hydroxylated α-cristobalite SiO2(101) (single silanols, 4.9 OH/nm²), band of the torsion of OH bonded to Si (2 modes per cell) at the reacting site before the step Hf-O-H* + HfCl4 → Hf-O-HfCl3* + HCl (earlier: HfCl4 binds at O-H and loses Cl as HCl, then H2O replaces the grafted group's Cl with OH, releasing HCl (three times)), 1.6 nm² supercell
functional: r2SCAN+rVV10
remark: such values missed their lab check in r2SCAN+rVV10
harmonic wavenumber (intensity-weighted mean): 828 cm-1